Computed values

tetragonal WMoN (space group #119) by SevenNet-l3i5 (machine-learned potential) -> heat of formation -0.18 eV/atom
rhombohedral InBNP (space group #160) by SCAN -> heat of formation -0.28 eV/atom
hexagonal HfWAlC (space group #187) by DFT-PBE (remark: doubtful: it includes the strain energy of another functional's geometry) -> heat of formation -0.44 eV/atom
monoclinic GaAl2NSb2 (space group #8) by DFT-PBEsol -> heat of formation -0.22 eV/atom